SrCaTi2O6 (I-42m), Pb replacing Sr, substitution level 1/4 | PET-MAD-S 1.6 (machine-learned potential) | ΔE_sub 4.71 eV
In2Ga2AlAs5 (Cm), Hg replacing In (site 1 of 2), substitution level 1/6 | PBE+D3(BJ) (remark: doubtful: it includes the strain energy of another functional's geometry) | ΔE_sub 1.17 eV
Mg2CdZn3O6 (P3m1), In substituting for Cd, 1 in 4 | DFT (PBEsol) (remark: doubtful: it includes the strain energy of another functional's geometry) | ΔE_sub 0.38 eV
ordered Ge1.5Si1.5N4 (P-6), Sb replacing Ge, substitution level 1/6 | r²SCAN+D3(BJ) (remark: doubtful: it includes the strain energy of another functional's geometry) | ΔE_sub 4.28 eV
Sr3Si2Sb4 (C2/c), S replacing Sb (next to 1 Si), substitution level 1/16 | r²SCAN+rVV10 (remark: doubtful: it includes the strain energy of another functional's geometry) | ΔE_sub -1.31 eV
2H-SiC (P6_3mc), B replacing C, substitution level 1/18 | PBE+D3 (remark: doubtful: it includes the strain energy of another functional's geometry) | ΔE_sub 2.16 eV
Pt2SSe2Te (Pm), Sb replacing Te, substitution level 1/4 | PET-OMat-S (machine-learned potential) (remark: doubtful: it includes the strain energy of another functional's geometry) | ΔE_sub -0.02 eV
TiMo (Pm-3m), Ta replacing Mo, substitution level 1/16 | MACE-MPA-0 (machine-learned potential) | ΔE_sub 0.32 eV